Computed values

thermal-mode ALD of Mo5Si3, step 1 Mo(CO)6, step 2 SiH2Cl2, on the Si-terminated Mo5Si3(110) growth surface, doses: 10 Pa for 2 s then 100 Pa for 10 s, with 5 s purges by a mean-field microkinetic model on rev-vdW-DF2 (worse than guessing on published processes) (remark: this model missed its lab check; growth from the precursor alone may be false; the model has no sink for the precursor's carbon, so any that stays limits growth; some by-products' volatility is assumed; no growth of Mo5Si3; that may be false, as this functional puts deposition too far uphill) → net Mo growth per cycle (300 °C) 0.046 atoms/nm², net Si growth per cycle (300 °C) 0.093 atoms/nm², net Mo growth per cycle (400 °C) 0.11 atoms/nm², net Si growth per cycle (400 °C) 0.22 atoms/nm²
V2N in P-31m, vacancy-mediated migration of Ge, occupying the V lattice site, associated with a missing V atom by optB86b-vdW on r2SCAN geometries (remark: not checked against measurements; activation energies built on it missed their lab check) → migration barrier (within the (001) plane) 3.27 eV, upper bound on the migration barrier (in all three dimensions) 3.30 eV, top of the highest hop in which the guest moves (above the lowest guest-vacancy pair) 3.27 eV
Ru in P63/mmc, Cu-B pair (Cu on Ru's site and interstitial B), 96-site supercell, pair separation 1.94 Å, 2 common host neighbors, B coordinated by 5 Ru by DFT (r2SCAN) → shortest B-Ru distance 2.01 Å
GaSb-I, vacancy on Sb's site, charge state +1, free-carrier scattering neglected, defect concentration 1 × 10²⁰ cm⁻³, T = 300 K, RTA by r2SCAN + T-matrix and Boltzmann transport (remark: this method missed its lab check on dopants that give free carriers; the defect's scattering is probably a little low; a lower structure may have been missed; this charge state may not be the stable one) → phonon frequency (below which 50% of the heat is carried) 0.79 THz, phonon mean free path (below which 50% of the heat is carried) 250 nm
near-interface V_Al, Si3N4 on the polar faces of Al0.25Ga0.75N, 3.9 Å into the Al0.25Ga0.75N from interface 2 (N-face (000-1) Al0.25Ga0.75N against Si3N4), site bonded to 4 N by HISS (remark: one site in one model; the same calculation in HSE06 missed its lab check) → transition level above valence band of Al0.25Ga0.75N (+1/0) 1.42 eV, transition level above valence band of Al0.25Ga0.75N (0/-1) 2.02 eV
splitting of adsorbed Si3H8 into adsorbed SiH3SiHSiH3 and one hydrogen adatom on Si-terminated TaSi2(10-12) with silicon predeposited at an areal density of 11.8 atoms/nm², in-plane cell area 1.53 nm² by r2SCAN+rVV10//rev-vdW-DF2 (remark: not checked against measurements) → reaction energy (each species adsorbed separately) -1.47 eV
acac release from adsorbed SiHOC(CH3)(CHC(CH3)(O)) to give adsorbed acac and adsorbed SiH on Sc/Si-terminated ScSi(010) (axes c < a < b), acac: acetylacetonate by r2SCAN+rVV10//rev-vdW-DF2 (remark: not checked against measurements) → reaction energy (each species adsorbed separately) -0.74 eV
PtAl2 in Fm-3m, free-standing 0.58 nm diameter [100] nanowire, wire stoichiometry Al6Pt3, 9 atoms in the 1D unit cell, temperature 300 K, axial current flow by RPBE on rescaled r2SCAN geometries (remark: not checked against measurements; gapped, so only thermal carriers conduct and the value is very unsure) → ballistic conductance 0.0162 G₀, ballistic conductance per cross-sectional area 0.0047 ×10¹⁵ S/m², ratio to the bulk's ballistic conductance per area 0.0052, ratio to the bulk's conductivity (at the same constant relaxation time) 0.0020
rutile SnO2 in P42/mnm, N on O's site next to N on O's site, charge -1, Cs but nearly C2h symmetry, local vibrational mode: the highest of 2, mainly a stretch of Sn-N by HSE06 at r2SCAN's lattice (remark: its lab check passed, but had no case like this) → harmonic wavenumber 869 cm-1
OH-terminated α-cristobalite SiO2(101) bearing 4.9 single Si–OH groups per square nanometer, C atom (in a molecule with no bond to the surface; bonded to 3 H and C; one of 3 alike) of intact adsorbed (2,4-dimethylpentadienyl)(ethylcyclopentadienyl)ruthenium, θ = 0.61 nm⁻² by PBEsol ΔSCF on r2SCAN+rVV10 geometries (remark: not checked against measurements) → core-level C 1s binding-energy shift (relative to C bonded to 3 H and C in gaseous Ru(EtCp)(dmpd), C-C 1.50 Å) -0.09 eV
uncharged aqueous species [Pt(C3H4N2)(OH)4(H2O)], octahedral, singlet, ligand bound by 1 ring N, protonated at ring N; ligand, in any protonation state: imidazole by ωB97M-V/SMD//B3LYP-D4 with 12 explicit outer waters → total intrinsic atomic orbital charge on the outer waters -0.22 e
La:HfO2 (polar Pca2_1, 12.5% cation substitution, adjacent cation planes ⊥ a filled in sequence, compensating vacancies on 3.12% of O sites), stress-free Hf28La4O62 supercell, uniform ferroelectric switching through the tetragonal phase by HSE06 on r2SCAN+rVV10 geometries (remark: not checked against measurements; the tetragonal structure is distorted; the reversed state isn't stable) → barrier to reach the tetragonal phase 41.8 meV per formula unit
beta-Ga2O3 in C2/m, Be on Ga's site next to Fe on Ga's site, charge +1, at a 4-fold site of Ga and a 6-fold site of Ga, C1 symmetry, local vibrational mode: the highest of 2 by DFT (r2SCAN) → share of the mode's kinetic energy (on the defect's Be) 0.69, share of the mode's kinetic energy (on an O 1.57 Å from the defect's Be, the higher in share of 2 such) 0.14, share of the mode's kinetic energy (on an O 1.57 Å from the defect's Be, the lower in share of 2 such) 0.13
H3PO4-promoted Si–N hydrolysis of the silicon nitride model cluster SiF3-NHSi(NH2)3 in water, with 3 extra explicit water molecules and 1 M etchant, via an associative route by ωB97M-V/SMD//B3LYP-D4 (remark: this method missed its lab check) → electronic energy of the third intermediate relative to the separated reactants (adduct) -106.4 kJ/mol, electronic energy of the fourth transition state relative to the separated reactants (Si-N breaks) -96.6 kJ/mol, electronic energy of the product complex relative to the separated reactants -136.5 kJ/mol
a-InGaZnO (In:Ga:Zn = 5:1:6), Ga atom (bonded to 5 O; 3.68 Å from the defect) at an O vacancy holding one H (charge +1; as H on metal; the missing O was bonded to 2 In and 2 Zn; nearest metals Zn at 2.0 Å, In at 2.1 Å, In at 2.1 Å, Ga at 3.7 Å and Ga at 3.7 Å) by DFT (r2SCAN) (remark: not checked against measurements; a learned potential made the glass; includes a lasting rearrangement of the glass; without the cell's charged background, about 0.2 eV higher per unit of positive charge; with the core hole its sign may differ) → initial-state Ga 1s binding-energy shift (relative to its element's mean in the defect-free film) -0.39 eV, initial-state Ga 1s binding-energy shift (relative to the same atom without the defect) -0.05 eV
amorphous indium gallium oxide with an atomic In:Ga ratio of 1:5, O atom (neighbours Ga at 1.75 Å (which has 4 O), Ga at 1.76 Å (4 O); 1.56 Å from the defect) at an O vacancy (charge +2; the missing O was bonded to 2 Ga; nearest metals Ga at 2.7 Å, Ga at 2.7 Å, Ga at 2.9 Å, Ga at 2.9 Å and Ga at 3.4 Å) by LAK on r2SCAN geometries (remark: such values missed their lab check; a learned potential made the glass; includes a lasting rearrangement of the glass) → quadrupole coupling C_Q of ¹⁷O 4.61 MHz, field-gradient asymmetry η 0.55